First-principles data

We ran SG4 on Br₂I₂Li₂Zn in P1, triclinic (uniaxial [010] strain of +2%, laterally clamped) and found that its mean electron mass is 0.39 electron masses.

When C₃₄H₂₀F₄O₂ in P1̄, triclinic (P = 6 GPa) is calculated with rVV10 (remark: doubtful: the cell isn't fully relaxed), the mean electron mass is 1.66 electron masses.

We ran r²SCAN on Ca2AuO2Cl in R-3m (+2% biaxial strain in the (0001) plane) and found that its mean electron mass is 0.58 electron masses.

When B2 strontium telluride is calculated with TPSS, the mean electron mass is 0.37 electron masses.

When InN₅Sc₂Y₂ in C2/m, monoclinic is calculated with r²SCAN (remark: doubtful), the mean electron mass is 0.36 electron masses.

We ran r²SCAN on CdPb₄Se₅ in I4/mmm, tetragonal (-1% (110) biaxial strain) and found that its mean electron mass is 0.21 electron masses.

We ran AM05 on Ag₂AlCl₆Na in R3, rhombohedral (+2.4% (101̄0) biaxial strain) and found that its mean electron mass is 0.35 electron masses.

We ran DFT-LDA on Br₄C₄S₃ in P1̄, triclinic (-1.5% (010) biaxial strain) (remark: doubtful) and found that its mean electron mass is 1.63 electron masses.

When LiNbO2 in P63/mmc (-1.2% uniaxial strain along [11-20]) is calculated with GGA-PBEsol, the mean electron mass is 1.45 electron masses.

When ordered In₀.₁₂₅Ga₀.₈₇₅Se₀.₈₇₅S₀.₁₂₅ in P3m1, trigonal (P = 1.5 GPa) is calculated with r2SCAN+D3(BJ) (remark: doubtful), the mean electron mass is 0.38 electron masses.

We ran DFT-LDA on Cd2SSe in P3m1 and found that its mean electron mass is 0.07 electron masses.

When YNbO4 in P-4m2 is calculated with r²SCAN (remark: doubtful), the mean electron mass is 0.69 electron masses.

We ran DFT-LDA on S₆Sn₂Te in P3̄1m, trigonal and found that its mean electron mass is 0.53 electron masses.

We ran GGA-PBEsol on O₁₂WY₆ in R3̄, rhombohedral (remark: doubtful) and found that its mean electron mass is 5.25 electron masses.

We ran r2SCAN+rVV10 on ordered AlP₀.₂Sb₀.₈ in R3m, rhombohedral and found that its mean electron mass is 0.18 electron masses.

When ordered SiS₁.₅Se₀.₅ in P1̄, triclinic (P1̄-type order, 50% pairs of dissimilar atoms) is calculated with r2SCAN+D4, the mean electron mass is 0.91 electron masses.